First-principles data

compound	symmetry	case	theory	remark	result
Mg$_{31}$Pd$_{2}$Zr$_{15}$O$_{64}$	P1	-	r2SCAN	-	net magnetic moment 0.00 μB/atom
Lu$_{12}$Zr$_{10}$O$_{34}$(BO$_{4}$)(PO$_{4}$)	Cm	-	r2SCAN	-	density 6.26 g/cm³; energy above competing phases 159 meV/atom; cohesive energy 7.17 eV/atom
Li$_{2}$Mg$_{3}$Al$_{2}$Te$_{2}$Se$_{5}$	P$\bar{3}$m1	-	r2SCAN	-	shear modulus 18 GPa; Young's modulus 45 GPa
LaMg4Zn	P-6m2	-	revTPSS	-	volume 23.8 Å³/atom
In$_{2}$GeTeSe (10$\bar{1}$8) surface	P3m1	-	r2SCAN+rVV10	may be polar	surface energy 0.59 J/m2
Na$_{4}$RhH$_{4}$F	I4/m	-	r2SCAN	-	formation energy -0.67 eV/atom
Bi$_{4}$Sc$_{3}$InO$_{16}$	P2	-	r2SCAN	-	formation energy -1.93 eV/atom
Na6Ca(SO4)4	P-1	-	HSE06	-	theoretical band gap 7.36 eV
Dy$_{5}$Sc$_{3}$Ir$_{2}$In$_{2}$	F$\bar{4}$3m	-	PBEsol	-	density 9.01 g/cm³; energy above competing phases 46 meV/atom; states at Fermi level 0.58 per eV per atom
ε-bismuth oxide	-	-	r2SCAN	-	net magnetic moment 0.00 μB/atom
Ti10Sn2C9	P-3m1	-	r2SCAN	-	formation energy -0.86 eV/atom
Zn2Al	P-3m1	(01-11) surface	r2SCAN	-	work function 4.13 eV